First-principles data

rhombohedral Mn₆Si₃Ge in #160 | PET-OMat-S (machine-learned potential) | formation enthalpy -0.2 eV per atom